{"compound": "C₃Nb₂Ta", "space_group": "Amm2", "method": "PBEsol", "mean atomic volume [Å³ per atom]": 11.3}
{"compound": "Ga4TeSe2S", "space_group": "P3m1", "method": "MACE-MPA-0+D3(BJ) (machine-learned potential)", "C44 [GPa]": 13.13, "Hill-averaged Poisson ratio": 0.260}
{"compound": "calcite-type CO₃Zn", "system": "ε_biax = -3% in the (10-10) plane", "method": "HSE06@PBE", "theoretical band gap [eV]": 5.79}
{"compound": "HfS₆Sn₂", "space_group": "P-3m1", "system": "ε_biax = -1% in the (0001) plane", "method": "r²SCAN+D3(BJ)", "length of lattice vector a [Å]": 3.609, "c [Å]": 17.86, "calculated density [g/cm^3]": 5.015, "average distance from each atom to its closest neighbor [Å]": 2.547, "shortest center-to-vertex distance in the Hf coordination polyhedron [Å]": 2.532, "longest Hf–neighbour distance in the first coordination sphere [Å]": 2.532}
{"compound": "B₂CoFe₃", "space_group": "Fmm2", "system": "(010) biaxial strain, ε∥ = +1.6%, ε⊥ = 0", "method": "LDA", "DOS within ~0.2 eV of EF [states/eV per atom]": 0.768, "spin polarisation in the vicinity of the Fermi level [%]": -0.20, "largest single-site spin moment (m_max) [μ_B]": 1.643, "elastic strain energy [meV per atom]": 8.633, "mean in-plane normal stress in the tension-positive convention [GPa]": 10.21}
{"compound": "BaO₆SrTi₂", "space_group": "Imm2", "system": "ε_biax = +0.75% in the (001) plane", "method": "rigid-ion Morse (force field)", "remark": "doubtful", "mean atomic volume [Å³ per atom]": 12.6}
{"compound": "Cd₂MgO₄Sn", "space_group": "P3m1", "method": "r2SCAN", "formation energy from the elements [eV/atom]": -1.44}
{"compound": "As₂Se₄Sn", "space_group": "I-4m2", "method": "PET-OMat-S (machine-learned potential)", "formation energy from the elements [eV/atom]": -0.08}
{"compound": "Si₄VW", "space_group": "C2/m", "system": "uniaxially strained by +3% along [010]", "method": "SevenNet-0 (machine-learned potential)", "mean atomic volume [Å³ per atom]": 13.4}
{"compound": "hexagonal close-packed Ag", "system": "ε_biax = -1% in the (0001) plane", "method": "EAM (force field)", "elastic strain energy [meV per atom]": 2.190, "mean in-plane normal stress in the tension-positive convention [GPa]": -2.105}
{"compound": "O₃SnZn", "space_group": "R32", "method": "PBE0@PBE", "theoretical band gap [eV]": 3.74, "experiment": "O3SnZn (phase not stated): band gap = 3.5 eV (1e+20 carriers per cm³)"}
{"compound": "Ga4TeSe3", "space_group": "P3m1", "system": "+0.5% biaxial strain in the (0001) plane", "method": "PBE+D3(BJ)", "mean atomic volume [Å³ per atom]": 26.0}
{"compound": "CGeSi₁₀", "space_group": "Cm", "method": "GFN1-xTB (tight binding)", "mean atomic volume [Å³ per atom]": 20.4}
{"compound": "AlGaIn₂O₆", "space_group": "R3", "system": "ε_biax = -1% in the (0001) plane", "method": "PBE", "ε⊥ (normal to the (0001) plane) [%]": 0.757}
{"compound": "InO₃Sc", "space_group": "R-3c", "method": "SevenNet-0 (machine-learned potential)", "remark": "without LO-TO splitting", "highest-frequency Γ mode without LO–TO splitting [cm-1]": 599}
{"compound": "AgW₄", "space_group": "Fmmm", "system": "ε_biax = +2.4% in the (001) plane", "method": "PBE", "longest Ag–neighbour distance in the first coordination sphere [Å]": 3.303, "ε⊥ (normal to the (001) plane) [%]": -1.954}